compound, space group, system, theory, remark, magnetization M [Bohr magnetons per atom]
monoclinic MnTaTe₄, P2/m, -, vdW-DF-cx, -, 0.6
monoclinic gadolinium vanadate, P2/c, at the lattice parameters of GdTaO₄, PBEsol+SOC, -, 1.2
CaMn2P2, P-3m1, +0.75% uniaxial strain along [0001], r²SCAN+SOC, -, 1.2
hexagonal Cd₃Ti₄, P6/mmm, -, r²SCAN+D3(BJ), doubtful, 0.0